Computed values

Cr on Si's site in NiSi in Pnma was studied in DFT-r2SCAN (remark: not checked against measurements), where its formation energy above that of the most favorable Cr site, at the Ni-rich extreme where the formation energy of a native defect falls to zero equals 0.00 eV, its formation energy above that of the most favorable Cr site, at the Si-rich extreme where the formation energy of a native defect falls to zero equals 3.29 eV and its ΔEf relative to the most stable Cr site (midpoint chemical potentials) equals 1.19 eV.